Calculated properties

[DFT (r2SCAN)] CaRhBN (space group P4/nmm): volume-normalized absorption cross section of a small nanosphere in water (400–700 nm) = 34 μm²/μm³, volume-normalized absorption cross section of a small nanosphere in water (700–1350 nm) = 5.3 μm²/μm³
[DFT (r2SCAN)] YScZn₆ (space group P4/mmm): volume-normalized absorption cross section of a small nanosphere in water (400–700 nm) = 11 μm²/μm³, volume-normalized absorption cross section of a small nanosphere in water (700–1350 nm) = 6.9 μm²/μm³
[DFT (r2SCAN)] CaAgIn3 (space group P21/m): volume-normalized absorption cross section of a small nanosphere in water (400–700 nm) = 12 μm²/μm³, volume-normalized absorption cross section of a small nanosphere in water (700–1350 nm) = 3.6 μm²/μm³
[DFT (r2SCAN)] YMg3Cu8 (space group R3m): volume-normalized absorption cross section of a small nanosphere in water (400–700 nm) = 23 μm²/μm³, volume-normalized absorption cross section of a small nanosphere in water (700–1350 nm) = 3.0 μm²/μm³
[DFT (r2SCAN)] Ba₂Pd₂Au (space group Immm): volume-normalized absorption cross section of a small nanosphere in water (400–700 nm) = 19 μm²/μm³, volume-normalized absorption cross section of a small nanosphere in water (700–1350 nm) = 7.0 μm²/μm³
[DFT (r2SCAN)] Y₃Ru₂Zn₄ (space group C2/m): volume-normalized absorption cross section of a small nanosphere in water (400–700 nm) = 17 μm²/μm³, volume-normalized absorption cross section of a small nanosphere in water (700–1350 nm) = 4.8 μm²/μm³
[DFT (r2SCAN)] Mg2IrAu (space group P4/mmm): volume-normalized absorption cross section of a small nanosphere in water (400–700 nm) = 18 μm²/μm³, volume-normalized absorption cross section of a small nanosphere in water (700–1350 nm) = 3.1 μm²/μm³
[DFT (r2SCAN)] Sc₃Rh₄Ga₈ (space group Fm3̄m): volume-normalized absorption cross section of a small nanosphere in water (400–700 nm) = 17 μm²/μm³, volume-normalized absorption cross section of a small nanosphere in water (700–1350 nm) = 7.2 μm²/μm³
[DFT (r2SCAN)] MgNi7Sb2 (space group I4/mmm): volume-normalized absorption cross section of a small nanosphere in water (400–700 nm) = 20 μm²/μm³, volume-normalized absorption cross section of a small nanosphere in water (700–1350 nm) = 3.5 μm²/μm³
[DFT (r2SCAN)] CaHgPb (space group P6₃/mmc): volume-normalized absorption cross section of a small nanosphere in water (400–700 nm) = 21 μm²/μm³, volume-normalized absorption cross section of a small nanosphere in water (700–1350 nm) = 3.2 μm²/μm³
[DFT (r2SCAN)] CoRh₃ (space group Imm2): volume-normalized absorption cross section of a small nanosphere in water (400–700 nm) = 7.8 μm²/μm³, volume-normalized absorption cross section of a small nanosphere in water (700–1350 nm) = 2.3 μm²/μm³
[DFT (r2SCAN)] ZrNiSn (space group P6₃mc): volume-normalized absorption cross section of a small nanosphere in water (400–700 nm) = 10 μm²/μm³, volume-normalized absorption cross section of a small nanosphere in water (700–1350 nm) = 3.0 μm²/μm³
[DFT (r2SCAN)] TiCuGa (space group P-6m2): volume-normalized absorption cross section of a small nanosphere in water (400–700 nm) = 17 μm²/μm³, volume-normalized absorption cross section of a small nanosphere in water (700–1350 nm) = 5.1 μm²/μm³
[DFT (r2SCAN)] Au₄SnP₁₀ (space group R3m): volume-normalized absorption cross section of a small nanosphere in water (400–700 nm) = 6.4 μm²/μm³, volume-normalized absorption cross section of a small nanosphere in water (700–1350 nm) = 1.8 μm²/μm³
[r2SCAN+rVV10] Ca₂Ge₂Bi (space group Cmmm): volume-normalized absorption cross section of a small nanosphere in water (400–700 nm) = 11 μm²/μm³, volume-normalized absorption cross section of a small nanosphere in water (700–1350 nm) = 13 μm²/μm³
[DFT (r2SCAN)] Ca₃Mg₄Sn₄ (space group Immm): volume-normalized absorption cross section of a small nanosphere in water (400–700 nm) = 8.1 μm²/μm³, volume-normalized absorption cross section of a small nanosphere in water (700–1350 nm) = 1.3 μm²/μm³
[DFT (r2SCAN)] Zr₂Zn₃Al₃ (space group Pmmm): volume-normalized absorption cross section of a small nanosphere in water (400–700 nm) = 12 μm²/μm³, volume-normalized absorption cross section of a small nanosphere in water (700–1350 nm) = 7.4 μm²/μm³
[DFT (r2SCAN)] UPtSn (space group F-43m): volume-normalized absorption cross section of a small nanosphere in water (400–700 nm) = 12 μm²/μm³, volume-normalized absorption cross section of a small nanosphere in water (700–1350 nm) = 3.6 μm²/μm³
[DFT (r2SCAN)] Ca3AgGe3 (space group Cmcm): volume-normalized absorption cross section of a small nanosphere in water (400–700 nm) = 15 μm²/μm³, volume-normalized absorption cross section of a small nanosphere in water (700–1350 nm) = 5.0 μm²/μm³
[DFT (r2SCAN)] Cu₆Zn₈Ge (space group R3̄): volume-normalized absorption cross section of a small nanosphere in water (400–700 nm) = 16 μm²/μm³, volume-normalized absorption cross section of a small nanosphere in water (700–1350 nm) = 3.5 μm²/μm³
[DFT (r2SCAN)] Hf2Rh3Ir3 (space group Pmmm): volume-normalized absorption cross section of a small nanosphere in water (400–700 nm) = 12 μm²/μm³, volume-normalized absorption cross section of a small nanosphere in water (700–1350 nm) = 4.0 μm²/μm³
[DFT (r2SCAN)] V₄Au₂CN (space group P3̄m1): volume-normalized absorption cross section of a small nanosphere in water (400–700 nm) = 14 μm²/μm³, volume-normalized absorption cross section of a small nanosphere in water (700–1350 nm) = 3.9 μm²/μm³
[r2SCAN+rVV10] SrAu₃Sb (space group Cmcm): volume-normalized absorption cross section of a small nanosphere in water (400–700 nm) = 24 μm²/μm³, volume-normalized absorption cross section of a small nanosphere in water (700–1350 nm) = 4.5 μm²/μm³
[DFT (r2SCAN)] Sr2Sn3 (space group Immm): volume-normalized absorption cross section of a small nanosphere in water (400–700 nm) = 16 μm²/μm³, volume-normalized absorption cross section of a small nanosphere in water (700–1350 nm) = 5.1 μm²/μm³
[r2SCAN+rVV10] SrAu₂As₄ (space group Fddd): volume-normalized absorption cross section of a small nanosphere in water (400–700 nm) = 6.7 μm²/μm³, volume-normalized absorption cross section of a small nanosphere in water (700–1350 nm) = 1.0 μm²/μm³
[DFT (r2SCAN)] Pd5Ag2Sn (space group I4/mmm): volume-normalized absorption cross section of a small nanosphere in water (400–700 nm) = 19 μm²/μm³, volume-normalized absorption cross section of a small nanosphere in water (700–1350 nm) = 3.7 μm²/μm³
[DFT (r2SCAN)] Y₃Ir₂Au (space group P4/mmm): volume-normalized absorption cross section of a small nanosphere in water (400–700 nm) = 24 μm²/μm³, volume-normalized absorption cross section of a small nanosphere in water (700–1350 nm) = 5.2 μm²/μm³
[DFT (r2SCAN)] Ba₆Rh₂Au (space group C2/m): volume-normalized absorption cross section of a small nanosphere in water (400–700 nm) = 27 μm²/μm³, volume-normalized absorption cross section of a small nanosphere in water (700–1350 nm) = 10 μm²/μm³
[r2SCAN+rVV10] Ba4Pt2Br (space group R-3m): volume-normalized absorption cross section of a small nanosphere in water (400–700 nm) = 20 μm²/μm³, volume-normalized absorption cross section of a small nanosphere in water (700–1350 nm) = 13 μm²/μm³
[DFT (r2SCAN)] CaGa5 (space group I4/mmm): volume-normalized absorption cross section of a small nanosphere in water (400–700 nm) = 9.7 μm²/μm³, volume-normalized absorption cross section of a small nanosphere in water (700–1350 nm) = 3.9 μm²/μm³
[r2SCAN+rVV10] rock-salt HoBi: volume-normalized absorption cross section of a small nanosphere in water (400–700 nm) = 11 μm²/μm³, volume-normalized absorption cross section of a small nanosphere in water (700–1350 nm) = 4.2 μm²/μm³
[r2SCAN+rVV10] CuTa2Se6 (space group C2/m): volume-normalized absorption cross section of a small nanosphere in water (400–700 nm) = 14 μm²/μm³, volume-normalized absorption cross section of a small nanosphere in water (700–1350 nm) = 6.6 μm²/μm³